{"formula": "Ta2Se", "sg": "P4/nmm, tetragonal", "case": "Ag substitutional on Ta (13-fold site), 1-in-16 replacement", "xc": "rVV10", "near-Fermi-level density of states (DOS, window half-width ≈ 0.4 eV) [states/eV per atom]": 0.504}
{"formula": "SrFeRhP2", "sg": "I-4m2, tetragonal", "xc": "MACE-MPA-0 (machine-learned potential)", "second-order elastic constant C44 [GPa]": 21.10, "Voigt-Reuss-Hill Poisson ratio ν_VRH": 0.315, "polycrystalline longitudinal sound velocity [km/s]": 4.744, "shear sound speed (polycrystalline) [km/s]": 2.464, "elastic Debye temperature θD [K]": 314.8}
{"formula": "Mg10LaPd2", "sg": "P-1, triclinic", "case": "neutral Mg vacancy (10-fold site), 26-atom supercell, elemental reference states", "xc": "PET-OMAD-S (machine-learned potential)", "formation energy E_f [eV]": 0.70}
{"formula": "RbNa2Bi", "sg": "Pmmn", "xc": "HSE06", "a [Å]": 5.495, "b [Å]": 7.289, "lattice parameter c [Å]": 7.737, "ρ [g/cm^3]": 3.649, "average nearest-neighbor distance [Å]": 3.402, "shortest interatomic distance d_min [Å]": 3.227}
{"formula": "MgScPt", "sg": "P31m, trigonal", "case": "In substitutional on Mg, 1-in-9 replacement", "xc": "PBEsol", "near-Fermi-level density of states (DOS, window half-width ≈ 0.4 eV) [states/eV per atom]": 0.741}
{"formula": "PbTi3O7", "sg": "P21/m", "case": "V substituting for Ti (site 3 of 3), 1 in 12", "xc": "PBEsol", "remark": "doubtful: differences from other cells or methods may come from unequal k-meshes, smearings or other settings", "largest on-site spin moment [μB]": 0.669}
{"formula": "zircon-type LuVO4", "sg": "I41/amd", "case": "Nb substituting for Lu, 1 in 6", "xc": "vdW-DF", "remark": "doubtful: it includes the strain energy of another functional's geometry", "ΔE_sub [eV]": 4.85}
{"formula": "PdNi2B", "sg": "Cmcm, orthorhombic", "xc": "r2SCAN", "cell volume per atom [A^3/atom]": 10.3}
{"formula": "Rb2PdF3Br", "sg": "Amm2", "case": "(110) surface, 3.6 Å film", "xc": "HISS", "remark": "doubtful: the cells may differ in a second way, such as a distortion that only some of them made, so their differences needn't come from the stated change", "computed min. direct gap [eV]": 5.038}
{"formula": "Ga3P2As", "sg": "P63mc, hexagonal", "xc": "LDA", "computed largest energy gap near the Fermi level [eV]": 0.838, "computed highest occupied to lowest unoccupied eigenvalue gap [eV]": 0.838}
{"formula": "B2NP", "sg": "R3m, rhombohedral", "case": "neutral B vacancy (site 1 of 4), 32-atom supercell, elemental reference states", "xc": "HSE06", "remark": "doubtful: it includes the strain energy of another functional's geometry", "formation energy E_f [eV]": 3.65}
{"formula": "MgNi2In4", "sg": "R-3m, rhombohedral", "xc": "HSE06", "remark": "doubtful: it includes the strain energy of another functional's geometry", "ΔEf [eV/atom]": -0.14}
{"formula": "V3Ni", "sg": "Pm-3n", "case": "Pb substituting for V, 1 in 24", "xc": "r2SCAN", "ΔE_sub [eV]": 1.82}
{"formula": "CaNi5In", "sg": "C2/m", "case": "Au substituting for Ni (6-fold site), 1 in 30", "xc": "r2SCAN", "a [Å]": 8.403, "b [Å]": 4.855, "lattice parameter c [Å]": 10.25, "⟨d⟩ from the doped site to its 6 NNs [Å]": 2.537, "atomic volume change ΔΩ/Ω0 [%]": 1.432}
{"formula": "Na2Li2IrO4(001) surface", "sg": "C2/m, monoclinic", "case": "slab thickness = 12.0 Å", "xc": "r2SCAN+rVV10", "remark": "doubtful: it includes the strain energy of another functional's geometry", "surface energy per unit area [J m⁻²]": 0.56}
{"formula": "Yb2Pd2In", "sg": "P4/mbm, tetragonal", "case": "Pb substitutional on In, 1-in-6 replacement", "xc": "LDA", "remark": "doubtful: the average over energy may be far from the value at the Fermi level itself, and can even change the other way", "near-Fermi-level density of states (DOS, window half-width ≈ 0.4 eV) [states/eV per atom]": 4.304}
{"formula": "YPdAs", "sg": "P4/nmm, tetragonal", "case": "P substitutional on As, 1-in-8 replacement", "xc": "PBEsol", "near-Fermi-level density of states (DOS, window half-width ≈ 0.4 eV) [states/eV per atom]": 0.172}
{"formula": "MoRu4Al3(100) surface", "sg": "I4/mmm, tetragonal", "case": "slab thickness = 8.5 Å", "xc": "HSE06", "remark": "doubtful: it includes the strain energy of another functional's geometry", "surface energy per unit area [J m⁻²]": 2.80}
{"formula": "RuPtZnAl(110) surface", "sg": "F-43m, cubic", "case": "slab thickness = 17.0 Å", "xc": "r2SCAN", "average nearest-neighbor distance [Å]": 2.581, "film thickness (nucleus to nucleus) [Å]": 15.20, "shortest interatomic distance d_min [Å]": 2.536}
{"formula": "Zr2AuAl2", "sg": "P4/mbm", "case": "(100) surface, 16.4 Å film", "xc": "PET-OMat-S (machine-learned potential)", "surface energy per unit area [J m⁻²]": 1.71}
{"formula": "LiNaPb2Br6", "sg": "R3, rhombohedral", "xc": "r2SCAN", "directionally averaged hole effective mass (harmonic mean) [m_e]": 1.174}
{"formula": "Na4CdAs2", "sg": "R-3m", "case": "neutral Na vacancy (9-fold site), 28-atom cell", "xc": "r2SCAN+rVV10", "computed largest energy gap near the Fermi level [eV]": 0.822, "computed highest occupied to lowest unoccupied eigenvalue gap [eV]": 0.000}
{"formula": "V2Ru3Zn", "sg": "P4/mmm, tetragonal", "case": "Cu substitutional on Ru (next to 6 Ru and 8 V), 1-in-12 replacement", "xc": "HSE06", "ΔE_sub [eV]": 0.97}
{"formula": "Ba2CuO4(001) surface", "sg": "I4/mmm, tetragonal", "case": "slab thickness = 6.4 Å", "xc": "HSE06", "remark": "doubtful: it includes the strain energy of another functional's geometry", "surface energy per unit area [J m⁻²]": 0.32}